{"compound": "BaSrCaO3", "space_group": "P3m1, No. 156", "method": "the Bethe-Salpeter equation (on r2SCAN's bands)", "lowest singlet exciton binding energy from the Bethe–Salpeter equation [eV]": 0.529, "first bright exciton energy above S1 [meV]": 0.000, "energy spacing from the lowest singlet exciton (S1) to the first nondark one [meV]": 0.000, "energy of the lowest singlet exciton relative to the lowest triplet [meV]": 74.9}